Simulation summary

HSE06-D3(BJ)//r2SCAN+rVV10 with a ωB97M-V cluster correction run on α-cristobalite SiO₂(101) surface with 4.9 single silanols/nm², etch step (*CH2)Si(CH3)3 + HF(g) + NH3(g) → *CH3 + NH3(g) + SiF(CH3)3(g) (HF breaking the last Si-C back bond, with NH3 as the proton's relay), 1.63 nm² slab model (remark: not checked against measurements) finished: coadsorption energy E_coads of both reactant molecules (negative = bound) = -1.46 eV, ΔE_rxn with reactants and products at infinite separation = -1.20 eV, ΔE (separated reactants → adsorbed products) = -2.17 eV, E_des (both gaseous products together) = 0.98 eV
RPBE//r2SCAN+rVV10 run on chlorinated rutile TiO2(110), with 2.6 terminal Cl and 2.6 bridging Cl per nm², etch step *TiCl2 + *O + HF(g) + HF(g) → *TiCl2-F + *O-H + HF(g), where F is shared with Ti (HF splitting its H-F bond over TiCl2 and O, with a second HF as the proton's relay), at a site where one Ti atom starts bonded to O at 1.83, O at 1.84, O at 1.96, O at 2.01, Cl at 2.47, Cl at 2.50 Å, 1.15 nm² cell (remark: not checked against measurements; includes the strain of a crowded layer; sensitive to the slab's thickness) finished: coadsorption energy of the two molecules before reaction (negative = bound) = -0.43 eV
RPBE//r2SCAN+rVV10 run on β-Si₃N₄(0001) with surface group densities of 6.0 nm⁻² for NH₂ and 6.0 nm⁻² for NH, etch step (*N)SiF3 + HCl(g) + NH3(g) → *NH + NH3(g) + SiClF3(g) (HCl breaking the last Si-N back bond, with NH3 as the proton's relay; once the site has reacted with 2 HF), 1.50 nm² slab model (remark: not checked against measurements; a proton is already shared or passed in the adsorbed state) finished: coadsorption energy E_coads of both reactant molecules (negative = bound) = -0.71 eV
r2SCAN+rVV10 run on Ge(111), with one H on each top Ge atom, etch step (*Ge)SiH2F + HF(g) + H2O(g) → *GeH + H2O(g) + SiH2F2(g) (HF breaking the last Si-Ge back bond, with H2O as the proton's relay), 1.25 nm² cell (remark: not checked against measurements) finished: coadsorption energy E_coads of both reactant molecules (negative = bound) = -0.81 eV, ΔE_rxn with reactants and products at infinite separation = -1.17 eV, ΔE (separated reactants → adsorbed products) = -1.58 eV, E_des (both gaseous products together) = 0.41 eV
rev-vdW-DF2//r2SCAN+rVV10 run on a-Ta₂O₅ (4.7 OH/nm²), etch step *Ta + *OH + HF(g) + HF(g) → *Ta-F + HF(g) + H2O(g) (HF turning OH into H2O, with a second HF as the proton's relay), at a site with one Ta that starts bonded to O at 1.88, O at 1.89, O at 1.90, O at 1.91 and O at 2.05 Å, 1.27 nm² cell (remark: not checked against measurements; one patch of a glass that a learned potential made; the surface is metastable, as it has a lower form) finished: coadsorption energy E_coads of both reactant molecules (negative = bound) = -1.34 eV, ΔE_rxn with reactants and products at infinite separation = -0.41 eV, reaction energy ΔE at the most favourable site found (isolated reactants to isolated products) = -0.52 eV, ΔE (separated reactants → adsorbed products) = -1.60 eV, E_des (both gaseous products together) = 1.19 eV
rev-vdW-DF2//r2SCAN+rVV10 run on GaN(10-10) surface with one OH on every surface Ga atom and one H on every surface N atom, etch step *Ga + *NH + HF(g) + H2O(g) → *Ga-F + *NH-H + H2O(g) (HF splitting its H-F bond over Ga and NH, with H2O as the proton's relay), 0.99 nm² slab model (remark: not checked against measurements) finished: coadsorption energy E_coads of both reactant molecules (negative = bound) = -1.22 eV
HSE06-D3(BJ)//r2SCAN+rVV10 with a ωB97M-V cluster correction run on Si₀.₅Ge₀.₅(100) with each Si–Ge dimer capped by OH at Si and H at Ge, alternating sides along the row, etch step (*Ge)2(*GeH)Si(OH) + HF(g) + HF(g) → (*Ge)(*GeH)SiF(OH) + *GeH + HF(g) (HF breaking the Si-Ge back bond, with a second HF as the proton's relay), Si center, neighbors before reaction O (1.66 Å), Ge (2.39 Å), Ge (2.39 Å) and Ge (2.46 Å), scission of the 2.39 Å bond, 1.22 nm² cell (remark: not checked against measurements; one random arrangement of the alloy) finished: coadsorption energy E_coads of both reactant molecules (negative = bound) = -1.29 eV, ΔE_rxn with reactants and products at infinite separation = -0.71 eV, ΔE (separated reactants → adsorbed products) = -1.01 eV
rev-vdW-DF2//r2SCAN+rVV10 run on 4H-SiC(0001) with a monolayer of H (one on each outermost Si atom), etch step (*C)Si(OH)3 + H2O(g) + H2O(g) → *CH + H2O(g) + Si(OH)4(g) (H2O breaking the last Si-C back bond, with a second H2O as the proton's relay; once the site has reacted with 2 H2O), 0.98 nm² slab model (remark: not checked against measurements; on the hexagonally stacked one of this polytype's two terraces) finished: coadsorption energy E_coads of both reactant molecules (negative = bound) = -1.09 eV
r2SCAN+rVV10 run on fluorinated bixbyite Y₂O₃(111), with 9.3 F per nm², etch step *YF2 + *O + HF(g) + HF(g) → *YF2-F + *O-H + HF(g) (HF splitting its H-F bond over YF2 and O, with a second HF as the proton's relay), initial-state d(Y–O) = 2.20, 2.22, 2.28, 2.33 Å, d(Y–F) = 2.29, 2.38 Å, 1.94 nm² surface cell (remark: not checked against measurements; the surface has many forms, and lower ones may exist) finished: coadsorption energy E_coads of both reactant molecules (negative = bound) = -1.36 eV, ΔE_rxn with reactants and products at infinite separation = -1.62 eV, ΔE (separated reactants → adsorbed products) = -2.45 eV, desorption energy of the gas-phase product = 0.82 eV